First-principles data

## hexagonal YH$_3$O$_3$(0001) slab (space group P6$_3$/m, no. 176), 8.7 Å slab
HSE06 results
surface formation energy: 0.6 J/m²

## AuLaN(100) slab (space group P4/nmm, no. 129), 7.3 Å slab
TM results
remark: doubtful: it includes the strain energy of another functional's geometry
surface formation energy: 1.4 J/m²